Calculated properties

Crystal, Space group, Case, Theory, Calculated Eg^dir [eV]
Cd2SSe, P3m1, +0.5% uniaxial strain along [0001], HSE06, 1.783
Cu2ScGaO4, P-3m1, -, GW (G₀W₀@PBE), 2.563
MgZn5O6, Cm, +1.2% uniaxial strain along [100], PBE, 1.077
WMoO6, P4mm, at 1.5 GPa, r2SCAN, 0.356